DFT results

* sapphire (Al2O3), Tc-on-Al substitution, charge -1, spin 1/2, about C3 symmetry: r2SCAN on HSE06 geometries total net spin on aluminum atoms 0.02 electrons, total net spin on oxygen atoms 0.17 electrons, total net spin on technetium atoms 0.82 electrons